LDA run on rhombohedral AlO4ScZn (R3m) finished: volume = 10.4 Å³ per atom
PBEsol+DMFT run on cubic AlHfNiRu (F-43m) finished: largest lasting moment of a d shell in the paramagnet = 0.112 μB, largest instantaneous moment of a d shell = 1.414 μB, mass enhancement of the quasiparticles = 1.205
PBEsol run on trigonal Au2CaGa2Sc (P-3m1), under 2 GPa finished: density of states within about 0.2 eV of the Fermi level = 0.394 states/eV per atom
PBEsol run on cubic HfMg2O4 (Fd-3m), under 12 GPa finished: lowest optical phonon at the zone centre (negative if imaginary) = 130.0 cm⁻¹, mean lattice thermal conductivity at 300 K = 21.75 W/(m K), mean lattice thermal conductivity at 300 K with a single isotope of each element = 22.18 W/(m K)